Computed values

low-density a-InGaZnO4 (ρ = 4.75 g/cm³), O atom (of a hydroxyl; neighbours Zn at 2.05 Å (which has 4 O), In at 2.10 Å (5 O), Zn at 2.10 Å (4 O); H at 1.042 Å; 1.04 Å from the defect) at interstitial H (charge +1; as a hydroxyl; nearest metals Zn at 2.5 Å, In at 2.6 Å, Ga at 2.6 Å, Zn at 2.6 Å and Zn at 2.8 Å) by LAK ΔSCF on r²SCAN geometries (remark: a learned potential made the glass; includes a lasting rearrangement of the glass; without the cell's charged background, about 0.2 eV higher per unit of positive charge) -> O 1s core-level binding energy shift relative to the O average in the defect-free film 1.04 eV
model 2 of the SiO2/Si(111) interface, O atom (bonded to 2 Si at 1.62 Å with an angle of 156°; 5.4 Å into the amorphous SiO2 from the interface) in a stack by PBEsol ΔSCF on HSE06 geometries (remark: atoms' shifts narrowly missed their lab check; one small model of the interface) -> O 1s core-electron binding energy shift (ΔCEBE), with the a-SiO2 interior average set to zero 0.09 eV, O 1s binding energy shift without final-state screening, measured from the average line inside the amorphous SiO2 0.04 eV, final-state term of ΔE_B(O 1s) relative to the mean line inside the a-SiO2 0.05 eV